{"formula": "amorphous InGaZnO4 generated with a cooling rate of 270 K/ps", "case": "O atom (bonded to 2 Ga and 1 Zn; 3.41 Å from the defect) at an O vacancy holding one H (charge -1; as H on metal; the missing O was bonded to 2 In, 1 Ga and 1 Zn; nearest metals Zn at 1.8 Å, In at 1.8 Å, Ga at 1.9 Å, In at 2.7 Å and Ga at 3.3 Å)", "xc": "r2SCAN", "remark": "not checked against measurements; a learned potential made the glass; it may ionize in a larger cell; metals trap two of the electrons, and in HSE06 such forms are almost never as stable as charge +1; includes a lasting rearrangement of the glass; without the cell's charged background, about 0.2 eV higher per unit of positive charge; with the core hole its sign may differ", "initial-state oxygen 1s core-electron binding energy minus its mean value in the film without defects [eV]": -0.01, "O 1s binding energy shift in the initial-state approximation, relative to the same atom without the defect [eV]": -0.15}
{"formula": "tetragonal (P42/nmc) ZrO2 with La on 6.25% of the cation sites, Gd on 6.25% of the cation sites and compensating vacancies on 3.12% of the O sites", "case": "stress-free, one quasi-random Zr28La2Gd2O62 cell", "xc": "r²SCAN+rVV10", "CN_eff(O)": 3.4, "mean O bond length [Å]": 2.175}
{"formula": "gaseous HfCl4(OH2)", "case": "name: aquatetrachlorohafnium", "xc": "ωB97M-V//ωB97X-D3(BJ)", "Cl(3p) character of the hole left by vertical ionisation [%]": 99, "root-mean-square radius of the orbital emptied on vertical ionisation [Å]": 2.2}
{"formula": "BF3 adsorbed on the Mo (110) facet", "xc": "detailed balance with unit sticking on rev-vdW-DF2", "remark": "this method missed its lab check on binding energies", "base-10 logarithm of the desorption rate constant in s⁻¹ at 200 °C": 9.7, "base-10 logarithm of the desorption rate constant in s⁻¹ at 300 °C": 10.8, "base-10 logarithm of the desorption rate constant in s⁻¹ at 400 °C": 11.5}
{"formula": "niobium disilicide (NbSi2)", "sg": "P6222, No. 180", "case": "point defect Co(Nb)", "xc": "r²SCAN + defect scattering theory", "remark": "not checked against measurements; it's magnetic in only some functionals", "Tr(Δρ_0)/(3c) (c → 0) [μΩ cm per at.%]": 81.4, "specific residual resistivity along the a axis (dilute limit) [μΩ cm per at.%]": 93.4, "dilute-limit defect resistivity per at.% for current along c [μΩ cm per at.%]": 57.4}
{"formula": "WH2Cl2⁺ + Cl + 2e⁻ channel in electron ionization of gaseous WH2Cl3", "xc": "CCSD(T)//ωB97X-D3(BJ)", "remark": "not checked against measurements; a structure keeps a stray imaginary mode", "thermodynamic threshold energy at 0 K [eV]": 11.71}
{"formula": "bixbyite indium sesquioxide", "sg": "Ia-3, No. 206", "case": "point defect Be(In), C2-symmetric In site, charge -1, Be relaxed off the site", "xc": "HSE06", "d(Be–O) for the 4th closest O atom among the neighbours of Be and of its initial site [Å]": 2.91, "stretching constant k(Be–O) for the 4th nearest O among atoms neighboring Be or its starting site [eV/Å²]": -1.1, "d(Be–O) for the 5th closest O atom among the neighbours of Be and of its initial site [Å]": 2.95, "stretching constant k(Be–O) for the 5th nearest O among atoms neighboring Be or its starting site [eV/Å²]": -1.0, "d(Be–O) for the 6th closest O atom among the neighbours of Be and of its initial site [Å]": 3.20, "stretching constant k(Be–O) for the 6th nearest O among atoms neighboring Be or its starting site [eV/Å²]": -1.0}
{"formula": "EtOH adsorbed on bare β-Si3N4(0001)", "case": "coverage 0.67 per nm², intact", "xc": "HSE06-D3//r²SCAN+rVV10", "remark": "not checked against measurements; the surface is metastable, as it has a lower form; at best metastable, as a reacted form is lower in r2SCAN+rVV10", "E_ad (negative values indicate attraction to the surface) [eV]": -0.53}